Calculated properties

HSE06 hybrid DFT predicts that tetragonal Tl$_2$MnBr$_2$Cl$_4$ (I4/mmm) (remark: doubtful: it includes the strain energy of another functional's geometry) has an energy of mixing from Tl2MnBr6 and Tl2MnCl6 in the Fm-3m structure of -0.202 meV/atom.
vdW-DF-cx predicts that tetragonal Tl$_2$MnBr$_4$Cl$_2$ (I4/mmm) (remark: doubtful: it includes the strain energy of another functional's geometry) has an energy of mixing from Tl2MnBr6 and Tl2MnCl6 in the Fm-3m structure of 1.056 meV/atom.